DFT results

| Compound | Space group | System | Method | Remark | Result | expt. |
|---|---|---|---|---|---|---|
| Co2Fe3 | C2/m, no. 12 | - | PBEsol+SOC | - | magnetic moment per atom 2.22 Bohr magnetons per atom | - |
| ordered Zr0.5Ti1.5CS | P3m1, no. 156 | - | HSE12s | - | electronic density of states near the Fermi level (within about 0.2 eV) 0.206 states/eV per atom | - |
| Ti3MoIr2 | Cmmm | - | DFT-PBEsol | - | electronic density of states near the Fermi level (within about 0.2 eV) 0.434 states/eV per atom; Hill shear modulus 102.4 GPa; VRH Young's modulus 267.9 GPa; directionally averaged bare plasma frequency 3.846 eV; ρ0λ averaged over transport directions 15.60 10⁻¹⁶ Ω m²; Poisson's ratio from the Hill-averaged bulk and shear moduli 0.308 | - |
| γ-TiAl | P4/mmm | - | PET-OMAD-S (machine-learned potential) | - | K0 107 GPa | TiAl (γ, P4/mmm): bulk modulus 111 GPa |
| ordered Sn0.5Si0.5HfO4 | C2/m, no. 12 | - | DFT-HSE06 | - | mean atomic volume 11.1 A^3/atom | - |
| Sr3PbS4 | P4/mmm, no. 123 | - | DFT-PBEsol | - | elastic stiffness constant C13 18.40 GPa; elastic stiffness constant C33 126.7 GPa; elastic stiffness constant C44 21.88 GPa; Poisson's ratio from the Hill-averaged bulk and shear moduli 0.251; longitudinal wave velocity of the polycrystalline aggregate 4.576 km s⁻¹; transverse sound velocity vt of the polycrystalline aggregate 2.638 km s⁻¹ | - |
| cubic KTaO3 | - | [110]–[001] shear strain: +1.2% | DFT-PBEsol | - | frequency of the lowest Γ-point optical mode (negative values denote imaginary frequencies) 39.19 cm⁻¹ | - |
| Mg2YSi2 | P4/mmm, no. 123 | biaxial ε∥ = +0.8%, (001) plane | HSEsol | - | electronic density of states near the Fermi level (within about 0.2 eV) 0.256 states/eV per atom; strain energy Es 1.373 meV per atom; average of the two in-plane principal stresses (tension taken as positive) 1.421 GPa | - |
| PbAl2O4 | P6322, no. 182 | - | DFT-HSE06 | - | E_form -2.47 eV/atom | - |
| MgAg2SiTe4 | I-4, no. 82 | - | DFT-PBEsol | - | K0 46 GPa | - |
| Fe2Ni3Au | P4/mmm | - | rev-vdW-DF2 | doubtful: it includes the strain energy of another functional's geometry | E_form 0.04 eV/atom | - |
| CuHg2AlTe4 | I-4 | - | PET-MAD-S 1.6 (machine-learned potential) | - | elastic stiffness constant C44 25.61 GPa; Poisson's ratio from the Hill-averaged bulk and shear moduli 0.329; longitudinal wave velocity of the polycrystalline aggregate 3.232 km s⁻¹; transverse sound velocity vt of the polycrystalline aggregate 1.631 km s⁻¹; ΘD (elastic) 172.9 K | - |